DFT results

With DFT (r2SCAN), we obtain for cubic Ti3GaC4 (space group Pm-3m, no. 221) a ratio of the second-greatest to the greatest of the three principal plasma energies of 1, a share of sunlight that a flat surface absorbs of 43 %, a transmittance of daylight through a film 10 nm thick of 23 %, a plasmonic quality −ε1/ε2 at 532 nm of 0.00, a reflectance at 532 nm of 51 % and a contrast of the reflectance between polarisations at 532 nm of 0 points. Calculations on Ni3Pt2B2 (space group C2/c) with DFT (r2SCAN) yield a ratio of the second-greatest to the greatest of the three principal plasma energies of 0.91, a share of sunlight that a flat surface absorbs of 38 %, a transmittance of daylight through a film 10 nm thick of 25 %, a plasmonic quality −ε1/ε2 at 633 nm of 0.30, a reflectance at 633 nm of 60 % and a contrast of the reflectance between polarisations at 633 nm of 4 points. Calculations on orthorhombic Y3Cu2Ga9 (space group Immm, no. 71) with DFT (r2SCAN) yield a ratio of the second-greatest to the greatest of the three principal plasma energies of 0.99, a share of sunlight that a flat surface absorbs of 38 %, a transmittance of daylight through a film 10 nm thick of 16 %, a plasmonic quality −ε1/ε2 at 633 nm of 0.00, a reflectance at 633 nm of 60 % and a contrast of the reflectance between polarisations at 633 nm of 6 points. Calculations on tetragonal MnGaAl (space group P4/nmm, no. 129) with DFT (r2SCAN) yield a ratio of the second-greatest to the greatest of the three principal plasma energies of 1, a share of sunlight that a flat surface absorbs of 45 %, a transmittance of daylight through a film 10 nm thick of 22.3 %, a plasmonic quality −ε1/ε2 at 555 nm of 0.00, a reflectance at 555 nm of 50 % and a contrast of the reflectance between polarisations at 555 nm of 1 points. Calculations on rhombohedral Ho4Ir3 (space group R-3m, no. 166) with r²SCAN+D4 yield a ratio of the second-greatest to the greatest of the three principal plasma energies of 1, a share of sunlight that a flat surface absorbs of 44 % and a contrast of the reflectance between polarisations at 1064 nm of 4 points. Calculations on orthorhombic TiV6Mo5 (space group Cmmm, no. 65) with r²SCAN+rVV10 yield a ratio of the second-greatest to the greatest of the three principal plasma energies of 0.86, a share of sunlight that a flat surface absorbs of 33 %, a transmittance of daylight through a film 10 nm thick of 15 %, a plasmonic quality −ε1/ε2 at 633 nm of 0.03, a reflectance at 633 nm of 59 % and a contrast of the reflectance between polarisations at 633 nm of 1 points. With DFT (r2SCAN), we obtain for orthorhombic Sc3Mg4Al (space group Immm, no. 71) a ratio of the second-greatest to the greatest of the three principal plasma energies of 0.93, a share of sunlight that a flat surface absorbs of 36 %, a transmittance of daylight through a film 10 nm thick of 26 %, a plasmonic quality −ε1/ε2 at 633 nm of 0.58, a reflectance at 633 nm of 68 % and a contrast of the reflectance between polarisations at 633 nm of 3 points. With DFT (r2SCAN), we obtain for Zr3Si (space group P42/n) a ratio of the second-greatest to the greatest of the three principal plasma energies of 0.80, a share of sunlight that a flat surface absorbs of 42 %, a transmittance of daylight through a film 10 nm thick of 25.5 %, a plasmonic quality −ε1/ε2 at 555 nm of 0.13, a reflectance at 555 nm of 53 % and a contrast of the reflectance between polarisations at 555 nm of 2 points. With r²SCAN+rVV10, we obtain for orthorhombic CoHf6N4 (space group Cmcm, no. 63) a ratio of the second-greatest to the greatest of the three principal plasma energies of 0.95, a share of sunlight that a flat surface absorbs of 42 %, a transmittance of daylight through a film 10 nm thick of 29 %, a plasmonic quality −ε1/ε2 at 633 nm of 0.20, a reflectance at 633 nm of 56 % and a contrast of the reflectance between polarisations at 633 nm of 12 points. With r²SCAN+rVV10, we obtain for K3Cu8Te2S4 (space group C2/m) a ratio of the second-greatest to the greatest of the three principal plasma energies of 0.49 and a share of sunlight that a flat surface absorbs of 74 %. With DFT (r2SCAN), we obtain for tetragonal YCuSn2 (space group P4/nmm, no. 129) a ratio of the second-greatest to the greatest of the three principal plasma energies of 1, a share of sunlight that a flat surface absorbs of 34 %, a transmittance of daylight through a film 200 nm thick of 0.00 %, a plasmonic quality −ε1/ε2 at 555 nm of 0.17, a reflectance at 555 nm of 46 % and a contrast of the reflectance between polarisations at 555 nm of 5 points. With DFT (r2SCAN), we obtain for tetragonal FePt2 (space group I4/mmm, no. 139) a ratio of the second-greatest to the greatest of the three principal plasma energies of 1, a share of sunlight that a flat surface absorbs of 30 %, a transmittance of daylight through a film 10 nm thick of 17 %, a plasmonic quality −ε1/ε2 at 800 nm of 0.209, a reflectance at 800 nm of 69 % and a contrast of the reflectance between polarisations at 800 nm of 10 points.